Formula & Space group & Case & Method & Remark & Result \\
\hline
ordered AlSb0.75As0.25 & P-43m & chlorine interstitial defect (Cl_i), atomically ordered alloy & r2SCAN+rVV10 with HSE06 band edges & a lower state may be missing & ZPL of the conduction-band-to-defect transition (initial charge state 0) 1.10 eV; Franck–Condon relaxation energy on electron trapping by the 0 charge state 1.24 eV \\
ordered Mg0.5Zn0.5Se & P-4m2 & tin-for-zinc substitution (Sn_Zn), atomically ordered alloy & DD-RSH-CAM & - & ZPL of the conduction-band-to-defect transition (initial charge state +2) 1.92 eV; Franck–Condon relaxation energy on electron trapping by the +2 charge state 0.62 eV; mean energy of the phonons coupled to electron capture by a center of charge +2 27 meV; lower limit of the Huang-Rhys parameter for electron capture at q = +2 23.1; classical barrier for nonradiative electron capture in the +2 charge state 0.69 eV; peak emission energy E_em for electron capture at charge +2 (if radiative) 1.30 eV \\